Compound, Space group, System, Theory, Remark, Result
InAl2As3, #156, -, DFT (LDA), -, unit cell dimension a 4.073 Å; lattice parameter c 9.983 Å
Fe4Co, R-3m, -, DFT-PBEsol, doubtful, unit cell dimension a 2.405 Å; lattice parameter c 29.48 Å; crystal density 9.524 g/cm³; avg. NN distance r_NN 2.389 Å; shortest interatomic distance 2.385 Å
θ-CuGa2, -, "Al substitutional on Ga, 6.25% Al", DFT-PBEsol, -, unit cell dimension a 2.801 Å; lattice parameter c 5.758 Å; average nearest-neighbor distance at the 9-coordinate dopant site 2.656 Å; volume change per atom 0.021 %
Ge3Si3N8, #5, "B substitutional on Ge (site 1 of 2), 1 in 6", DFT-PBE, -, unit cell dimension a 9.345 Å; unit-cell parameter b 6.563 Å; lattice parameter c 6.556 Å; average nearest-neighbor distance at the 4-coordinate dopant site 1.599 Å; volume change per atom -4.022 %
ZrTiO4, P21, "Nb substituting for Ti, 1 in 4", DFT-PBE, -, unit cell dimension a 5.050 Å; unit-cell parameter b 5.133 Å; lattice parameter c 5.219 Å; average nearest-neighbor distance at the 7-coordinate dopant site 2.073 Å; volume change per atom 1.192 %
Bi2ScAlO6, #87, -, DFT-PBEsol, -, unit cell dimension a 5.468 Å; lattice parameter c 7.844 Å; crystal density 8.295 g/cm³; avg. NN distance r_NN 2.019 Å; mean separation ⟨d⟩ between bismuth and its 8 closest neighbors 2.588 Å
Ti4Al2CN, #164, "Ga substitutional on Al, 25% Ga", DFT-PBEsol, -, unit cell dimension a 3.010 Å; lattice parameter c 13.45 Å; average nearest-neighbor distance at the 12-coordinate dopant site 2.894 Å; volume change per atom -0.475 %
MgSn3O4, -, atomically thin sheet, DFT-PBEsol, -, unit cell dimension a 3.878 Å; unit-cell parameter b 7.553 Å; avg. NN distance r_NN 2.094 Å; thickness between the outermost atoms 2.383 Å; mean separation ⟨d⟩ between magnesium and its 4 closest neighbors 1.987 Å
Cu2OSe, #115, "F substitutional on O, 25% F", DFT-PBE, -, unit cell dimension a 3.261 Å; lattice parameter c 5.988 Å; average nearest-neighbor distance at the 4-coordinate dopant site 2.122 Å; volume change per atom 2.269 %
Fe5PtNi4, #123, -, DFT-PBEsol, -, unit cell dimension a 2.543 Å; lattice parameter c 17.61 Å; crystal density 10.34 g/cm³; avg. NN distance r_NN 2.488 Å; shortest interatomic distance 2.481 Å
Na2PdC2, #164, "P substitutional on C, 1 in 12", DFT-r2SCAN, -, unit cell dimension a 4.478 Å; lattice parameter c 5.339 Å; mean dopant–nearest-neighbour distance 1.590 Å; volume change per atom 3.781 %
In2GaAsSb2, Cm, -, DFT-PBEsol, -, unit cell dimension a 7.633 Å; unit-cell parameter b 13.27 Å; lattice parameter c 4.393 Å; crystal density 5.636 g/cm³; avg. NN distance r_NN 2.611 Å; mean separation ⟨d⟩ between gallium and its 4 closest neighbors 2.597 Å
Ti2SSe3, #156, "W substitutional on Ti (next to 6 Se), 1 in 8", PBE+D3(BJ), -, unit cell dimension a 3.388 Å; lattice parameter c 12.17 Å; average nearest-neighbor distance at the 6-coordinate dopant site 2.536 Å; volume change per atom -1.197 %
YB2C2, #127, "Cl substitutional on B, 1 in 16", DFT-PBEsol, -, unit cell dimension a 5.375 Å; lattice parameter c 3.578 Å; volume change per atom 4.234 %
Ag2Ni3Sn2, #12, -, DFT-PBEsol, -, unit cell dimension a 11.72 Å; unit-cell parameter b 3.991 Å; lattice parameter c 5.302 Å; crystal density 8.963 g/cm³; avg. NN distance r_NN 2.548 Å; interaxial angle β in the conventional cell 110.0 °
WMo, #11, -, DFT-PBEsol, -, unit cell dimension a 2.721 Å; unit-cell parameter b 4.454 Å; lattice parameter c 5.210 Å; crystal density 14.95 g/cm³; avg. NN distance r_NN 2.717 Å; interaxial angle β in the conventional cell 100.0 °
HfZrVN3, P-3m1, -, DFT-PBE, -, unit cell dimension a 3.163 Å; lattice parameter c 15.08 Å
Ba4Ta2O9, #176, "Sr substitutional on Ba (site 3 of 3), 1 in 8", DFT-PBEsol, -, unit cell dimension a 6.064 Å; lattice parameter c 15.92 Å; average nearest-neighbor distance at the 6-coordinate dopant site 2.419 Å; volume change per atom -3.509 %
MoB2, #194, -, DFT-PBE, -, unit cell dimension a 3.021 Å; lattice parameter c 13.97 Å
ZrCuSi2, P4/nmm, "Ga substituting for Si (8-fold site), 1 in 16", DFT-r2SCAN, -, unit cell dimension a 3.702 Å; lattice parameter c 9.074 Å; average nearest-neighbor distance at the 8-coordinate dopant site 2.761 Å; volume change per atom 0.483 %
α-Ga2O3, -, "In substitutional on Ga, 1 in 16", DFT-PBE, -, unit cell dimension a 5.094 Å; lattice parameter c 13.70 Å; average nearest-neighbor distance at the 6-coordinate dopant site 2.161 Å; volume change per atom 1.879 %
B9GeAl2Sb12, P3m1, middle pair, DFT-PBEsol, "doubtful: the cells may differ in a second way, such as a distortion that only some of them made, so their differences needn't come from the stated change", unit cell dimension a 7.531 Å; lattice parameter c 19.50 Å; shortest Ge–Ge distance 5.697 Å
Zr3CN, R-3, "Sc substituting for Zr, 1 in 18", DFT-PBEsol, -, unit cell dimension a 5.647 Å; lattice parameter c 15.81 Å; average nearest-neighbor distance at the 4-coordinate dopant site 2.288 Å; volume change per atom -0.171 %
Hf3C2N, #12, -, DFT-PBEsol, -, unit cell dimension a 14.07 Å; unit-cell parameter b 3.232 Å; lattice parameter c 6.469 Å; crystal density 13.30 g/cm³; avg. NN distance r_NN 2.274 Å; interaxial angle β in the conventional cell 103.3 °